First-principles data

defect complex of Al_In and H near the interface of amorphous Al2O3 on amorphous In3GaZn2O8, 0.1 Å deep in a-Al2O3, measured from interface 1 / TASK (remark: one site in one model; one charge is only metastable; the glass itself may hold the carrier; includes a wider rearrangement of the stack; its depth differs with its charge; the same calculation in HSE06 missed its lab check) / trap energy E_T − E_V for the +3/+1 transition, with respect to the a-In3GaZn2O8 valence band: -0.58 eV / trap energy E_T − E_V for the +2/+1 transition, with respect to the a-In3GaZn2O8 valence band: -0.93 eV
missing O atom near the interface of amorphous HfO2 with amorphous In3GaZn2O8, distance to interface 2 = 1.6 Å, in a-In3GaZn2O8, nearest neighbors 1 × Hf, 2 × In, 1 × Zn / TASK (remark: one site in one model; one charge is only metastable; the glass itself may hold the carrier; includes a wider rearrangement of the stack; a lower structure may be missing; the same calculation in HSE06 missed its lab check) / trap energy E_T − E_V for the +2/0 transition, with respect to the a-In3GaZn2O8 valence band: 2.39 eV